Within rev-vdW-DF2, ordered Sn0.75Ge0.25Se2 in P2/m is found to have a mean atomic volume of 25.4 A^3/atom.
La2S2Te in I4/mmm (external pressure of 2 GPa) was studied in SCAN, where its mean atomic volume equals 29.1 A^3/atom.
C15 ScAl2 (external pressure of 10 GPa) was studied in PET-OMAD-S (machine-learned potential), where its mean atomic volume equals 16.1 A^3/atom.
Nb2CSi in R-3m was studied in PET-OMAD-S (machine-learned potential), where its mean atomic volume equals 13.9 A^3/atom.